DFT results

With OFR2, we obtain for a (001) film of Cu2Al (about 11 Å thick, with Sn for the outermost Al) a WF of 4.40 eV.
With r²SCAN+rVV10, we obtain for an iridium atom occupying a strontium lattice site (IrSr) in SrSnO3 (Imma) (1 out of 8) (remark: doubtful: it includes the strain energy of another functional's geometry) an energy of substitution of 10.60 eV.
Calculations on a (110)-oriented slab of Mg8La (~14 Å thick ({100} of the parent cubic lattice), outermost Mg replaced by Ca) with DFT-r2SCAN yield a DOS within ~0.2 eV of E_F of 0.743 states/eV per atom.
With DFT-HSE06, we obtain for HfPdSi2(010) (Pmc21) (13.9 Å thick film) (remark: doubtful: it includes the strain energy of another functional's geometry) a surface energy of 2.56 J/m2.